Te-I, biaxially strained by -1% in the (0001) plane; CHGNet 0.3.0 (machine-learned potential) (remark: doubtful: it relaxed to a cell whose proportions differ from the given one's by over 8%); minimum optical phonon frequency ω_min at the Γ point (imaginary modes negative): 17.07 cm^-1
Nb2WMoS8 (Pmm2), +3% biaxial strain in the (010) plane, other dimensions held; GFN1-xTB (tight binding) (remark: doubtful: it relaxed to a cell whose proportions differ from the given one's by over 8%); computed electronic band gap: 0.00 eV
AuAgSb (P4/nmm); MACE-MPA-0 (machine-learned potential); single-crystal elastic constant C44: 11.09 GPa
AgPd6AuSn4 (P-3m1), at 3 GPa; GGA-PBE; ΔV/V0: -2.326 %